low-density a-InGaZnO4 (ρ = 5.24 g/cm³), Ga atom (bonded to 4 O; 3.91 Å from the defect) at interstitial H (charge -1; as H on metal; nearest metals In at 1.8 Å, Zn at 2.7 Å, Zn at 2.7 Å, Ga at 2.9 Å and Ga at 3.3 Å)
functional: r²SCAN
remark: not checked against measurements; a learned potential made the glass; usually not the lowest form at this charge; without the cell's charged background, about 0.2 eV higher per unit of positive charge; with the core hole its sign may differ
Ga 1s BE shift (initial state only) vs. mean Ga BE of the defect-free film: -0.53 eV
initial-state Ga 1s core-level binding energy shift relative to the same atom in the defect-free structure: -0.06 eV